Calculated properties

crystal; symmetry; system; method; result
CrPt6Cu; Fm-3m; P = 2 GPa; DFT (PBEsol); average volume per atom 14.1 Å³ per atom
CdO; Fm-3m; -; PET-OMat-S (machine-learned potential); "VRH shear modulus G 42.26 GPa; VRH-averaged elastic modulus E 113.7 GPa; elastic stiffness coefficient c11 174.8 GPa; elastic stiffness coefficient c12 96.48 GPa; elastic stiffness coefficient c44 44.48 GPa; VRH Poisson's ratio 0.345"
HfMn3Ga8; P3m1; -; DFT (r2SCAN); "reflectance (589 nm) 66.19 %; index of refraction n for 589 nm light 3.568; extinction coefficient at 589 nm 4.620; index of refraction n for 193 nm light 0.826; extinction coefficient at 193 nm 2.674"
CdGaSiN3; Cc; same cell size and shape as ZnGaSiN3; hybrid DFT (HSE06); "calculated minimum direct band gap 4.200 eV; median energy of optical transitions 10.18 eV"